When SrCaAg2P2 in P63/mmc is calculated with HSE06, the formation energy is -0.80 eV per atom.
We ran r2SCAN on V2LiS4 in #58 and found that its formation energy is -1.23 eV per atom.
We ran r2SCAN on InGdSr2Te4 in #139 and found that its formation energy is -1.54 eV per atom.
We ran r²SCAN+U on KYCo2O5 in P4/mmm and found that its formation energy is -2.05 eV per atom.
When VLiO2 in #141 is calculated with r²SCAN+U, the formation energy is -2.48 eV per atom.
When RuP3 in P-1 is calculated with r2SCAN, the formation energy is -0.54 eV per atom.
We ran PBE on Al3HfC3 in #194 and found that its formation energy is -0.30 eV per atom.
When TaPtTe5 in #63 is calculated with r²SCAN+rVV10, the formation energy is -0.39 eV per atom.
We ran PBE on cubic perovskite HgRbF3 in #221 and found that its formation energy is -1.96 eV per atom.
We ran PBE on CuScSi in #129 and found that its formation energy is -0.63 eV per atom.
We ran r²SCAN+rVV10 on Au2RbPS4 in #23 and found that its formation energy is -0.51 eV per atom.
We ran r²SCAN+rVV10 on Tl5InS3 in P3 and found that its formation energy is -0.41 eV per atom.
We ran r2SCAN on Ru4CaRbSiAs3 in #139 and found that its formation energy is -0.67 eV per atom.
When Zn2Ag3Tm in #20 is calculated with r2SCAN, the formation energy is -0.27 eV per atom.
We ran r2SCAN on InTi2B in #194 and found that its formation energy is -0.45 eV per atom.
When Zn2CaP2 in #164 is calculated with r²SCANh, the formation energy is -0.87 eV per atom.
We ran r²SCAN+rVV10 on Sn2AcKO6 in #121 and found that its formation energy is -2.44 eV per atom.
When calcium perchlorate in #111 is calculated with r2SCAN, the formation energy is -0.65 eV per atom. When Ca(ClO4)2 (Pbca) is measured, the formation enthalpy is -176.09 kcal/mol (298 K).
We ran r²SCAN+D4 on cadmium dihydroxide in #31 and found that its formation energy is -1.16 eV per atom. Experiment gives Cd(OH)2 (P-3m1) a formation enthalpy of -133.26 kcal/mol (298 K).
We ran r2SCAN on Rb3Au3As2 in R-3m and found that its formation energy is -0.58 eV per atom.
We ran r2SCAN on Bi2Zr3Te in #194 (no spin) and found that its formation energy is -0.55 eV per atom.
We ran r2SCAN on Fe2Zr3H8 in #65 and found that its formation energy is -0.38 eV per atom.
When MgCs2As2 in #152 is calculated with r2SCAN, the formation energy is -0.51 eV per atom.
We ran r²SCAN+rVV10 on YCrI in P-3m1 and found that its formation energy is -0.66 eV per atom.